DFT results

PBE0 predicts that HfNiSi (I-4m2) (under -0.75% of biaxial strain in the (001) plane (on the ordered crystal's own axes)) has a computed width of the largest electronic gap close to EF of 1.509 eV and a computed electronic gap between occupied and empty levels of 1.509 eV.

hybrid DFT (HSE06) predicts that a (100) film of TiSe (about 10 Å thick, with S for the outermost Se) (remark: doubtful: this k-mesh is coarse for a metal) has a work function of 4.70 eV.

DFT (PBE) predicts that cubic BaCl2 (1 1 0) (d_slab = 12.9 Å) has a surface energy per unit area of 0.25 J/m^2.

DFT (PBE) predicts that I substituting for Se in Cd2Hg2SeTe3 (P3m1) (1 in 4) (remark: doubtful) has a net spin magnetisation per cell of 0.413 μ_B and a highest spin magnetic moment among all atomic sites of 0.072 μ_B.